Task: estimate the r2SCAN+rVV10 result for the band of the antisymmetric C-H stretch of CH3 bonded to N (the 2nd highest in wavenumber of 3 such; 4 modes per cell) at the reacting site after the step O-H* + Hf(NEtMe)4 → O-Hf(NEtMe)3* + HNEtMe on α-cristobalite SiO2(101) with 4.9 single silanols per nm² (1.6 nm² cell) (remark: not checked against measurements; the product may have lower forms).
Answer: per-cell infrared absorption intensity for light polarized normal to the surface 6.2 km/mol

Task: estimate the PBEsol result for the band of the rock of CH3 bonded to C (mixed with the C-C stretch of CH3 bonded to C; rock of CH3 bonded to N; the 2nd highest in wavenumber of 4 such; 5 modes per cell) at the reacting site after the step Hf(NEtMe)4 → Hf(NEtMe)3* + NEtMe* on clean p(2×2)-reconstructed Si(100) surface with asymmetric dimers (A_cell = 1.2 nm²) (remark: not checked against measurements; the product may have lower forms).
Answer: per-cell infrared absorption intensity for light polarized normal to the surface 0.8 km/mol